Calculated properties

PET-OMAD-S+D3(BJ) (machine-learned potential) predicts that Zn2STe (#160) (+2% biaxial strain in the (10-10) plane) has a strain energy per atom of 6.042 meV per atom and an average in-plane stress (σ_xx + σ_yy)/2 (tensile > 0) of 2.110 GPa.
r2SCAN+SOC predicts that RhAl3S6 (#148) (+0.8% uniaxial strain along [0001]) has a strain energy per atom of 0.395 meV per atom and a σ_uniaxial (tensile > 0) of 0.906 GPa.
DFT (r2SCAN) gives CdZn4O5 (#160) (+3% biaxial strain in the (0001) plane, other dimensions held) a strain energy per atom of 19.80 meV per atom and an average in-plane stress (σ_xx + σ_yy)/2 (tensile > 0) of 7.897 GPa.
vdW-DF2 predicts that rhombohedral Sb2Te3 (R-3m) (+2.4% shear strain between [1-100] and [11-20]) has a strain energy per atom of 1.421 meV per atom and a shear stress of 0.499 GPa.
DFT (PBEsol) predicts that CdS (#136) (-1.2% uniaxial strain along [110]) has a strain energy per atom of 0.487 meV per atom and a σ_uniaxial (tensile > 0) of -0.494 GPa.
optB88-vdW predicts that MgSnO3 (#11) (-3% biaxial strain in the (001) plane) has a strain energy per atom of 11.82 meV per atom and an average in-plane stress (σ_xx + σ_yy)/2 (tensile > 0) of -4.430 GPa.
DFT (PBEsol) predicts that KLaTi2O6 (#12) (+1% uniaxial strain along [010]) has a strain energy per atom of 0.773 meV per atom and a σ_uniaxial (tensile > 0) of 1.481 GPa.
PET-MAD-S 1.6 (machine-learned potential) predicts that WPdPt (#63) (+3.6% biaxial strain in the (100) plane, other dimensions held) has a strain energy per atom of 67.50 meV per atom and an average in-plane stress (σ_xx + σ_yy)/2 (tensile > 0) of 18.31 GPa.
r2SCAN+D3(BJ) predicts that InGa3Te2S2 (#156) (+3.38% shear strain between [1-100] and [11-20]) has a strain energy per atom of 2.885 meV per atom and a shear stress of 1.018 GPa.
MACE-MPA-0 (machine-learned potential) predicts that Zr2Al (#140) (+4.5% uniaxial strain along [100], other dimensions held) has a strain energy per atom of 15.10 meV per atom and a σ_uniaxial (tensile > 0) of 5.085 GPa.
DFT (r2SCAN) predicts that PbO2 (#141) (-1.5% biaxial strain in the (100) plane) has a strain energy per atom of 4.871 meV per atom and an average in-plane stress (σ_xx + σ_yy)/2 (tensile > 0) of -3.366 GPa.
DFT (PBEsol) predicts that Be2Hg4TeSe5 (#8) (-1.5% biaxial strain in the (001) plane) has a strain energy per atom of 3.810 meV per atom and an average in-plane stress (σ_xx + σ_yy)/2 (tensile > 0) of -1.649 GPa.
PET-OMat-S (machine-learned potential) predicts that Sc3In2Al2N7 (R-3m) (+2% biaxial strain in the (0001) plane) has a strain energy per atom of 12.29 meV per atom and an average in-plane stress (σ_xx + σ_yy)/2 (tensile > 0) of 8.582 GPa.
DFT (r2SCAN) gives Ba2MgCd3Ge4 (#21) (-0.5% biaxial strain in the (001) plane) a strain energy per atom of 0.298 meV per atom and an average in-plane stress (σ_xx + σ_yy)/2 (tensile > 0) of -0.454 GPa.
hybrid DFT (HSE06) predicts that Ba2ScBiO6 (R-3) (+1% biaxial strain in the (0001) plane) (remark: doubtful) has a strain energy per atom of 2.574 meV per atom and an average in-plane stress (σ_xx + σ_yy)/2 (tensile > 0) of 2.777 GPa.
vdW-DF predicts that CdIn4P4Se (#160) (+2.4% shear strain between [1-100] and [11-20]) has a strain energy per atom of 1.423 meV per atom and a shear stress of 0.661 GPa.
DFT (r2SCAN) gives MgAgAl4 (C2/m) (+1.6% biaxial strain in the (001) plane) (remark: doubtful) a strain energy per atom of 2.654 meV per atom.
WC predicts that wurtzite InP (P63mc) (-0.8% biaxial strain in the (11-20) plane) has a strain energy per atom of 1.302 meV per atom and an average in-plane stress (σ_xx + σ_yy)/2 (tensile > 0) of -1.013 GPa.
mBEEF predicts that HfAg5 (#123) (+1% biaxial strain in the (001) plane) (remark: doubtful) has a strain energy per atom of 1.162 meV per atom.
SevenNet-0 (machine-learned potential) predicts that HfTiRu2 (#225) (+2.4% biaxial strain in the (001) plane) has a strain energy per atom of 10.79 meV per atom and an average in-plane stress (σ_xx + σ_yy)/2 (tensile > 0) of 4.633 GPa.
MACE-MPA-0 (machine-learned potential) gives CaCo2SiSb (#107) (-1.2% biaxial strain in the (001) plane) a strain energy per atom of 2.129 meV per atom and an average in-plane stress (σ_xx + σ_yy)/2 (tensile > 0) of -1.706 GPa.
DFT (PBEsol) predicts that ScAg3As2O8 (#12) (+3% uniaxial strain along [010], other dimensions held) has a strain energy per atom of 5.298 meV per atom and a σ_uniaxial (tensile > 0) of 4.181 GPa.
SevenNet-l3i5+D3(BJ) (machine-learned potential) gives rutile GeO2 (#136) (+1.5% shear strain between [001] and [110]) a strain energy per atom of 0.918 meV per atom and a shear stress of 2.049 GPa.
AM05 predicts that Mg2ZnO3 (I4/mmm) (-1.2% uniaxial strain along [110]) has a strain energy per atom of 1.052 meV per atom and a σ_uniaxial (tensile > 0) of -3.037 GPa.